Calculated properties

DD-RSH-CAM gives Zr on Al's site in ScAl7N8 [Cm] (an ordered alloy, on the 2a site with 4 N neighbours at a mean 1.91 Å) a distance from the Zr atom to its nearest neighbour, N (charge +1) of 2.00 Å, a displacement of the Zr atom from the lattice site (charge +1) of 0.10 Å, a distance from the Zr atom to its nearest neighbour, N (charge 0) of 2.04 Å, a displacement of the Zr atom from the lattice site (charge 0) of 0.15 Å, a distance from the Zr atom to its nearest neighbour, N (charge -1) of 2.05 Å and a displacement of the Zr atom from the lattice site (charge -1) of 0.21 Å.
HSE predicts that Zr on B's site in BN [F-43m] has a distance from the Zr atom to its nearest neighbour, N (charge +1) of 1.89 Å, a displacement of the Zr atom from the lattice site (charge +1) of 0.04 Å, a distance from the Zr atom to its nearest neighbour, N (charge 0) of 1.89 Å and a displacement of the Zr atom from the lattice site (charge 0) of 0.17 Å.
HSE predicts that zirconium on the boron site (ZrB) in monoclinic Al7BN8 [Cm] (alloy with an ordered atomic arrangement) has a distance from the Zr atom to its nearest neighbour, N (charge +1) of 2.05 Å, a displacement of the Zr atom from the lattice site (charge +1) of 0.18 Å, a distance from the Zr atom to its nearest neighbour, N (charge 0) of 2.09 Å, a displacement of the Zr atom from the lattice site (charge 0) of 0.33 Å, a distance from the Zr atom to its nearest neighbour, N (charge -1) of 2.05 Å and a displacement of the Zr atom from the lattice site (charge -1) of 0.20 Å.